DFT results

At the PET-OMat-S+D3(BJ) (machine-learned potential) level, CsReN₂F₂ (C2/c) (ε = +2% along [100], all other strain components zero) shows a strain energy of 1.172 meV/atom and a σ (uniaxial, tension positive) of 0.926 GPa. According to optB86b-vdW, NiSi2 (I4/mcm) has a density of states within about 0.2 eV of the Fermi energy of 0.299 states/eV per atom. At the PBEsol level, Ru3Ir (P-3m1) (-1% biaxial strain in the (11-20) plane) shows a density of states within about 0.2 eV of the Fermi energy of 0.786 states/eV per atom, a strain energy of 6.797 meV/atom and an avg. in-plane stress (+ = tension) of -7.891 GPa. According to PBE, LiCuB₂Si₂ (P3̄m1) (at 3 GPa) has a density of states within about 0.2 eV of the Fermi energy of 0.151 states/eV per atom. At the PBEsol level, NiHg₄ (Im3̄m) (at 6 GPa) shows a lowest optical-branch frequency at the BZ center (negative for an imaginary mode) of 28.36 cm⁻¹. At the PBE level, InGaCuO4 (R3m) shows a density of states within about 0.2 eV of the Fermi energy of 0.304 states/eV per atom, a spin polarisation in the vicinity of the Fermi level of -88.51 % and a max. atomic spin moment ms of 0.617 μ_B. At the PBEsol level, TaZrW₂ (P2/m) shows an average nearest-neighbor distance at the 8-coordinate Zr site of 2.826 angstrom. According to PBE, Pb₃ZrTi₂O₉ (P4mm) has a length of lattice vector a of 3.916 angstrom, a cell parameter along the c axis of 14.13 angstrom, a density of 7.299 g/cm^3, an average nearest-neighbor distance ⟨dNN⟩ of 2.034 angstrom, a minimum first-shell coordination distance d_min of O of 1.740 angstrom and a longest O–X distance (X = first-shell neighbor) of 2.074 angstrom. At the MACE-MPA-0+D3(BJ) (machine-learned potential) level, In8Te3Se3S2 (P3m1) shows an average volume per atom of 31.3 Å3/atom. According to PBE, C11b Cr2Al (I4/mmm) (-1% uniaxial strain along [110]) has a density of states within about 0.2 eV of the Fermi energy of 0.876 states/eV per atom, a ⟨vF⟩ of 2.646 10⁵ m/s, a strain energy of 1.213 meV/atom and a σ (uniaxial, tension positive) of -2.983 GPa. According to PBEsol, KScNb₂O₆ (P4/mmm) (remark: doubtful: it includes the strain energy of another functional's geometry) has a formation energy of -2.47 eV/atom. According to PBE, SnZn₄S₅ (R3m) has an average volume per atom of 21.5 Å3/atom. According to PBE, CdPbSSe (R3m) has a me* of 0.22 m0. According to r2SCAN, Si₇Ge₃Sn₄ (Imm2) (uniaxial strain ε = +1.5% along [010]) has a density of states within about 0.4 eV of the Fermi energy of 0.067 states/eV per atom, a strain energy of 2.003 meV/atom and a σ (uniaxial, tension positive) of 1.731 GPa. According to r2SCAN, CdZnSSe (Pmm2) has a ΘD (elastic) of 247.3 K. At the PBEsol level, Ti₂SiGe (Pmmm) (biaxially strained by -1.5% in the (001) plane) shows a density of states within about 0.2 eV of the Fermi energy of 0.611 states/eV per atom and an avg. in-plane stress (+ = tension) of -4.139 GPa. According to PBEsol+D3, an ultrathin sheet of BiInSe₃ (biaxial in-plane strain ε = +1.5%) (remark: doubtful) has an ionization potential (IP) of 5.80 eV. At the PET-OMat-S (machine-learned potential) level, Pt2Cu3Al5 (P4/mmm) shows a single-crystal elastic constant C44 of 72.96 GPa. At the PBEsol level, CoPtCu (P3m1) (+1.6% biaxial (0001) strain at constant perpendicular cell length) shows a density of states within about 0.2 eV of the Fermi energy of 0.974 states/eV per atom, a ⟨vF⟩ of 3.506 10⁵ m/s, a spin polarisation in the vicinity of the Fermi level of -62.89 %, a max. atomic spin moment ms of 1.800 μ_B, a strain energy of 9.429 meV/atom and an avg. in-plane stress (+ = tension) of 7.797 GPa. At the LDA level, Na₂H₂OS (Pm) (uniaxial strain ε = -0.8% along [001]) shows a longest O–X distance (X = first-shell neighbor) of 0.978 angstrom and an average transverse strain of 0.304 %. According to LDA, an ultrathin sheet of InS (uniaxial strain εyy = -0.75%, y in-plane and ⊥ shortest lattice vector) has an electron affinity χ of 4.76 eV. According to LDA, fluorite-type Al₂Cu (+1% biaxial (111) strain at constant perpendicular cell length) has a density of states within about 0.2 eV of the Fermi energy of 0.276 states/eV per atom, a ⟨vF⟩ of 11.52 10⁵ m/s, a strain energy of 2.367 meV/atom and an avg. in-plane stress (+ = tension) of 2.503 GPa. At the HSE06@PBE level, ReSTe (F4̄3m) shows a theoretical smallest direct gap of 1.184 eV. At the MACE-MPA-0 (machine-learned potential) level, ScHf₄AlN₂ (P6̄m2) shows an average volume per atom of 16.5 Å3/atom. According to LDA, Sr3ZrHfTiO9 (Amm2) (at 10 GPa) has an average volume per atom of 12.3 Å3/atom. At the PET-OMAD-S (machine-learned potential) level, Al₃P₂As (P3m1) shows a lowest optical-branch frequency at the BZ center (negative for an imaginary mode) of 70.84 cm⁻¹. According to r2SCAN, Y₂CdS₄ thiospinel (+3% biaxial (001) strain at constant perpendicular cell length) has a me* of 0.26 m0. According to LDA, Ta₂VC₃ (Immm) (biaxially strained by +1.5% in the (100) plane) has a length of lattice vector a of 3.030 angstrom, a lattice parameter b of 4.397 angstrom, a cell parameter along the c axis of 9.286 angstrom, a density of 12.05 g/cm^3, an average nearest-neighbor distance ⟨dNN⟩ of 2.144 angstrom and a minimum first-shell coordination distance d_min of Ta of 2.155 angstrom. According to LDA, Al₄Te₂SeS (P3m1) (remark: doubtful: it includes the strain energy of another functional's geometry) has a formation energy of -0.54 eV/atom. According to LDA, an ultrathin sheet of InGaSSe (biaxial in-plane strain ε = +0.5%) (remark: doubtful) has an ionization potential (IP) of 5.94 eV. At the MS2 level, GaAlN2 (R3m) shows a theoretical energy gap of 2.71 eV. At the WC level, W (Im-3m) (remark: doubtful) shows a density of states within about 0.2 eV of the Fermi energy of 0.471 states/eV per atom.